DFT results

PET-OMat-S (machine-learned potential) predicts that ordered SiS₁.₅Se₀.₅ in No. 2 (P-1 configuration, 0% heteroatomic pairs) (remark: doubtful: it includes the strain energy of another functional's geometry) has an energy relative to the ordered Cm structure of -1.277 meV atom⁻¹.

PBE0 gives Bi₂Ge₂Te₅ in No. 1 (P1 configuration, 56% heteroatomic pairs) (remark: doubtful: it includes the strain energy of another functional's geometry) an energy relative to the ordered Cm structure of -2.468 meV atom⁻¹.